At the TASK level, substitutional aluminum (Al_Hf) near the interface in an amorphous HfO2-on-Al2O3 stack, both layers amorphous (at a depth of 2.2 Å in amorphous HfO2 from interface 2, 6-fold coordinated by O) (remark: one site in one model; a metastable level in HSE06; involves a charge at which the stack's own anions bond to each other; not converged with the cell's size; the same calculation in HSE06 missed its lab check) shows a Fermi level above the amorphous HfO2 VBM at which charge states +1 and 0 have equal formation energy of 0.38 eV.

At the optB86b-vdW on r2SCAN geometries level, vacancy-mediated migration of Os in Mo3Al (space group Pm-3n, cubic) (at a Mo lattice site with a paired Mo vacancy, rich limits bounded by the pure elements or by spontaneously forming vacancies, no competing compounds included) (remark: the same calculation in r2SCAN missed its lab check; an upper bound; diffusion in real samples may be far faster) shows a Q with thermal equilibrium vacancies (Mo-rich limit) of 6.20 eV and a Q with thermal equilibrium vacancies (Al-rich limit) of 5.90 eV.

At the harmonic transition-state theory on optB88-vdW//rev-vdW-DF2 level, the surface step NH3* + Cl* → NH2* + HCl* on an Ir(111) slab carrying 7.8 preadsorbed Cl atoms per nm² (lateral cell area: 1.03 nm²) (remark: the same calculation in rev-vdW-DF2 missed its lab check on clean surfaces' barriers; the layer rearranges into a higher form than its reference, and a lower one may exist; the barrier may be too high, as the path starts above the reactants' lowest state; the search may have missed a lower arrangement of the layer) shows a log₁₀(k1/s⁻¹), forward step, per site with θ = 1 for each adsorbed reactant, T = 200 °C of -2.0, a log₁₀(k1/s⁻¹), forward step, per site with θ = 1 for each adsorbed reactant, T = 300 °C of 1.1, a log₁₀(k1/s⁻¹), forward step, per site with θ = 1 for each adsorbed reactant, T = 400 °C of 3.3 and a log10 of the reverse rate constant in s⁻¹ at 300 °C, per site at unit coverages of 11.8.

According to r2SCAN+rVV10, a free-standing (100) film of 3 cation layers cut from polar orthorhombic (Pca21) ZrO2 (polar axis c, bare) (remark: not checked against measurements; it may have no barrier to the lower form; only metastable; the k-mesh can miss a band edge) has a χ (from bulk CBM, face with higher E_vac) of 3.48 eV and an electron affinity from the bulk CBM at the surface with the lower vacuum level of 3.24 eV.

According to r2SCAN+rVV10 on rev-vdW-DF2 geometries, an ordered monolayer of the carboxylic acid C7H6O2 (R-COOH → RCOO* + ½ H2, R = phenyl) on bare Nb(110) (5.21 molecules per nm², 2 per cell) (remark: this kind of calculation missed its lab check; such changes were mostly too negative; a carboxylate has bent over, and binds through its carbon too) has a ΔΦ of -1.16 eV.

At the r²SCAN level, low-density a-InGaZnO4 (5.53 g/cm³) with interstitial O (at a site where it rests at charge 0 as a peroxide ion, with O bonded to Zn at 2.06 Å, Ga at 2.28 Å, In at 2.38 Å, and O bonded to Zn at 2.01 Å, In at 2.19 Å) (remark: a learned potential made the glass; not checked against measurements, and a related check on crystals missed; a single hole may be bound too weakly; one site in one model) shows an effective correlation energy U_eff of -0.04 eV.

At the r2SCAN with HSE06 band edges level, Zn-site Pd (PdZn) in zinc-blende ZnSe (space group F-43m, cubic) shows a highest stable defect charge state of 1 e and a lowest thermodynamically stable charge state of -1 e.

At the LDA + Kubo-Greenwood on PBEsol geometries level, random substitution of titanium by ruthenium in TiN (titanium(III) nitride) (space group Fm-3m, cubic) (concentration 6% on the titanium sublattice, 2.9 per 100 sites overall, frozen ions, orientationally averaged) shows an electrical resistivity in the T → 0 limit of 35.6 μΩ-cm and a ratio of residual resistivity ρ0 to defect content of 12 μΩ cm per % of sites.

At the r2SCAN+rVV10//rev-vdW-DF2 level, atomic Cl adsorbed on Si-terminated tetragonal WSi2(112) precovered with 12.1 O per nm² (1.24 nm² cell) (remark: the same calculation in rev-vdW-DF2 missed its lab check on clean surfaces; the surface itself rearranges; the layer rearranges into a higher form than its reference, and a lower one may exist; may include a further rebuilding of the surface) shows a surface binding energy of the adsorbate, Eb (negative if bound) of -3.74 eV and a change in adsorbate binding energy from the clean surface (positive = weakened, negative = strengthened) of 0.19 eV.

At the r2SCAN-D4//ωB97X-D3(BJ) level, the gas-phase SiHCl(CH3)2···Al(CH3)3 adduct formed prior to ligand exchange to SiH(CH3)3 and Al(CH3)2Cl (S = 0) (remark: not checked against measurements) shows a H − H(separated reactants) at 298 K of -33.1 kJ mol⁻¹.

According to harmonic transition-state theory on r2SCAN+rVV10//rev-vdW-DF2, the reaction Co(CO)3(NO)* → Co(CO)2(NO)* + CO* on Co/Si-terminated CoSi(100) precovered with 20.5 Co per nm² (1.17 nm² cell) (remark: the same calculation in rev-vdW-DF2 missed its lab check on clean surfaces' barriers; the energy of spin polarization is rev-vdW-DF2's; the slab's lower magnetic state isn't used; may be too fast, as any rise to the separated fragments isn't counted) has a log10 of the reactive uptake coefficient per gas-surface collision at T = 300 °C of 0.0.

According to LAK with a full core hole on r2SCAN geometries, an O atom (neighbours In at 2.05 Å (which has 4 O), In at 2.15 Å (5 O), In at 2.27 Å (5 O); 2.35 Å from the defect) at an O vacancy (charge +2; the missing O was bonded to 2 In and 2 Zn; nearest metals Zn at 2.2 Å, In at 2.5 Å, Zn at 2.6 Å, In at 2.6 Å and Zn at 3.3 Å) in indium zinc oxide (amorphous, 1 In per 2 Zn) (remark: such values missed their lab check; a learned potential made the glass) has an E_onset(with defect) − E_onset(without defect) for the same atom's O K-edge absorption of -0.15 eV and a centre-of-gravity shift of the O K-edge absorption spectrum with respect to the same atom in the defect-free cell of -0.70 eV.

At the PBE0-D3(BJ)//ωB97X-D3(BJ) level, the homogeneous gas-phase silylation step VOCl3 + Si2Cl6 → VO(SiCl3)Cl2 + SiCl4 (remark: not checked against measurements; a species has a lower, rearranged form) shows an enthalpy change from reactants to products at 298 K of 21.9 kJ mol⁻¹.

At the BEEF-vdW on rescaled rev-vdW-DF2 geometries level, Nb replacing one Ni atom in the topmost atomic layer of the Ni-terminated (100) surface of δ-Ni2Si (shortest axis b, longest axis c) (remark: the same calculation in rev-vdW-DF2 missed its lab check on pure metals) shows a segregation energy ΔE_seg referenced to a like site 4.4 Å beneath the surface (negative values favour this site) of 0.28 eV.

According to HSE06, La on Hf's site next to a vacancy of O in HfSiO4 (space group I41/amd) (charge +2, spin 1/2, about C1 symmetry, nucleus: La with 7 O at 2.28 to 2.44 Å, part of the defect, 4.83 Å from the atom with the most spin) (remark: the defect's images may have set the spin's place; the isotropic part lacks core polarization) has a ¹³⁹La Fermi contact hyperfine coupling of 13.3 MHz and an anisotropic HF constant b of ¹³⁹La (defined by A∥ = a + 2b) of 8.39 MHz.

According to PBE0-D3(BJ)/SMD//B3LYP-D4 with 12 explicit outer waters, the aqueous equilibrium [Au(C5H7O2)(H2O)] ⇌ [Au(C5H7O2)(OH)]⁻ + H⁺ (ligand, in any protonation state: acetylacetonate) (remark: the same calculation in ωB97M-V/SMD missed its lab check; the method's mean absolute error on like measurements is 2.2 log units) has an acid dissociation constant (pKa) at 25 °C of 7.5.

At the transition-state theory on HSE06-D3(BJ)//r2SCAN+rVV10 with a ωB97M-V cluster correction level, the reaction N-Ta(NMe2)4* + N2H4 → N-Ta(NMe2)3(NHNH2)* + HNMe2 (co-reactant's ligand exchange; following N-H* + Ta(NMe2)5 → N-Ta(NMe2)4* + HNMe2; the grafted Ta is bonded to one NH of the surface) on β-Si3N4(0001) with 6.0 NH2 and 6.0 NH per nm² (1.50 nm² cell) (remark: r2SCAN+rVV10 missed its lab check on barriers; a higher saddle may lie on the way) shows a lg(k/s⁻¹) for passage over the barrier from the adsorbed state at 100 °C of -4.7, a lg(k/s⁻¹) for passage over the barrier from the adsorbed state at 200 °C of -1.1, a lg(k/s⁻¹) for passage over the barrier from the adsorbed state at 300 °C of 1.3 and a lg(k/s⁻¹) for passage over the barrier from the adsorbed state at 400 °C of 3.0.

According to PBEsol, random substitution of aluminum by argon in CuAl2 (copper dialuminide) (space group I4/mcm, tetragonal) (9% of Al sites, equivalent to 6.2 per 100 total lattice sites) (remark: the lattice partly rebuilt itself on relaxing; a cell changed shape, which a film might not allow; not fully relaxed) has an atomic RMSD from ideal lattice sites of 0.47 Å and a largest principal strain against the equal-volume perfect lattice in any cell, good to 2 points of 3.1 %.

At the r²SCAN level, a Si dangling bond (backed by two Si and one O) with added O near the interface of HfSiO4 on Si(001) (0.6 Å into the Si from interface 2, the lower (001) face of Si against HfSiO4) (remark: one site in one model; shallow levels aren't counted; a lower structure may be missing; the passivant also bonds to other atoms; includes a wider rearrangement of the stack) shows a Fermi-level-independent charge state within the band gap of Si of -1 e.

At the G0W0@ωB97X-D3(BJ)//ωB97X-D3(BJ) level, gaseous CHBrI2 (name: bromodiiodomethane) shows an IE of occupied level 7, numbered from the top with degenerate levels merged of 15.5 eV and an IE of occupied level 8, numbered from the top with degenerate levels merged of 19.8 eV.

According to transition-state theory on HSE06-D3(BJ)//r2SCAN+rVV10, the reaction SiH2Cl* + H* → SiH2* + HCl(g) (elimination from an adsorbed fragment; the group's Cl leaves with the other site's H, and its Si atom bonds to that site) at the two atoms of one dimer (Si-SiH2Cl and Si-H) on otherwise H-covered 3C-SiC(001)-2×1 (1.52 nm² cell) (remark: not checked against measurements; a higher saddle may lie on the way; other bonds change too) has a base-10 logarithm of the barrier-crossing rate constant in s⁻¹ at 1100 °C of 3.8, a base-10 logarithm of the barrier-crossing rate constant in s⁻¹ at 1350 °C of 5.4 and a base-10 logarithm of the barrier-crossing rate constant in s⁻¹ at 1600 °C of 6.5.

According to PBEsol ΔSCF on HSE06 geometries, a Ge atom (bonded to 2 Si at 2.38 to 2.40 Å and 2 Ge at 2.42 to 2.45 Å; 3.8 Å from the defect's centre; 2.1 Å into the Si0.5Ge0.5 from the interface) at a Ge vacancy (charge -1; spin moment 1 μB; 4.9 Å into the Si0.5Ge0.5 from the interface) in a stack of pseudomorphic Si0.5Ge0.5/Si(001) (remark: atoms' shifts narrowly missed their lab check; one small model of the interface; the mean of any spin-split line) has a Ge 2p core-level shift relative to the same atom in the defect-free structure of -0.26 eV.

According to DD-r2SCAN, Ga-site Ru (RuGa) in cubic gallium monoarsenide (ground-state structure at each charge state q) (remark: the spin is unsure) has a minimum principal component of the elastic dipole tensor, charge state -1, Fermi level at the valence band maximum (positive for expansion) of -5.0 eV, an elastic dipole tensor, middle principal component, q = -1, EF at VBM, positive if the defect expands the lattice of 1.6 eV and a P_max(q = -1, EF = E_VBM), largest eigenvalue of the elastic dipole tensor (positive = expansion) of 1.6 eV.

At the ωB97X-D3(BJ) level, the product complex for the gas-phase ligand-exchange reaction InCl3 + Ga(CH3)3 → In(CH3)Cl2 + Ga(CH3)2Cl (S = 0) shows a ΔS with respect to the free reactants at 298 K and 1 bar of -162.1 J/(mol K), a length of the additional Cl-Ga bond between the two reactants of 2.38 Å, a Mayer bond order of the additional Cl–Ga bond between the two reactants of 0.52 and a Σq_Hirshfeld (atoms of reactant 1) of -0.07 e.